Calculated properties

Task: estimate the hybrid DFT (HSE06) result for monoclinic intermetallic Re₈OsPt in Pm.
Answer: theoretical electronic band gap 0.00 eV

Task: estimate the r2SCAN+rVV10 result for an orthorhombic BPH₄(011) slab in Amm2 (remark: may be polar).
Answer: specific surface energy 0.36 J/m^2

Q: What does DFT (r2SCAN) give for the (10-1) surface of Gd2Mn2Ni5Cu3 in P2/m?
A: The specific surface energy is 1.72 J/m^2.

Q: What does DFT (r2SCAN) give for tetragonal intermetallic Ca₄TlPb₃ in I4/mmm?
A: The ρ_calc is 7.01 g cm⁻³, the formation energy with respect to competing phases is 12 meV atom⁻¹, the cohesive energy of the solid is 2.97 eV per atom and the Fermi-level density of states is 0.38 per eV per atom.